DFT results

1. amorphous In-Zn-O with In:Zn = 5:1, In atom (bonded to 7 O; 3.64 Å from the defect) at an O vacancy holding one H (charge +1; as H on metal; the missing O was bonded to 3 In and 1 Zn; nearest metals In at 2.1 Å, In at 2.2 Å, In at 2.6 Å, Zn at 3.3 Å and In at 3.4 Å): DFT (r2SCAN) (remark: not checked against measurements; a learned potential made the glass; without the cell's charged background, about 0.2 eV higher per unit of positive charge; with the core hole its sign may differ) initial-state In 1s binding-energy shift (relative to its element's mean in the defect-free film) -0.16 eV, initial-state In 1s binding-energy shift (relative to the same atom without the defect) 0.02 eV
2. amorphous In-Zn oxide (In:Zn = 2:1), In atom (bonded to 6 O; 3.50 Å from the defect) at an O vacancy holding two H (charge 0; as two H on metals; the missing O was bonded to 4 In; nearest metals In at 1.9 Å, In at 2.1 Å, In at 2.4 Å, In at 2.6 Å and In at 3.4 Å): DFT (r2SCAN) (remark: not checked against measurements; a learned potential made the glass; with the core hole its sign may differ) initial-state In 1s binding-energy shift (relative to its element's mean in the defect-free film) -0.02 eV, initial-state In 1s binding-energy shift (relative to the same atom without the defect) -0.11 eV
3. a-InGaZnO<sub>4</sub> cooled at a rate of 3 × 10¹² K/s, In atom (bonded to 5 O; 3.94 Å from the defect) at an O vacancy with one H 2.1 Å away (charge -1; as H on metal; the missing O was bonded to 2 In, 1 Ga and 1 Zn; the metals nearest to the vacant site are In at 1.3 Å, In at 2.1 Å, Ga at 2.3 Å, Zn at 2.7 Å and Ga at 3.4 Å): DFT (r2SCAN) (remark: not checked against measurements; a learned potential made the glass; metals trap two of the electrons, and in HSE06 such forms are almost never as stable as charge +1; without the cell's charged background, about 0.2 eV higher per unit of positive charge; with the core hole its sign may differ) initial-state In 1s binding-energy shift (relative to its element's mean in the defect-free film) 0.34 eV, initial-state In 1s binding-energy shift (relative to the same atom without the defect) 0.27 eV
4. non-crystalline In<sub>2</sub>O<sub>3</sub>, In atom (bonded to 5 O; 3.90 Å from the defect) at interstitial H (charge -1; as a hydroxyl; nearest metals In at 2.7 Å, In at 2.8 Å, In at 2.9 Å, In at 3.2 Å and In at 3.7 Å): DFT (r2SCAN) (remark: not checked against measurements; a learned potential made the glass; metals trap two of the electrons, and in HSE06 such forms are almost never as stable as charge +1; without the cell's charged background, about 0.2 eV higher per unit of positive charge; with the core hole its sign may differ) initial-state In 1s binding-energy shift (relative to its element's mean in the defect-free film) 0.00 eV, initial-state In 1s binding-energy shift (relative to the same atom without the defect) 0.01 eV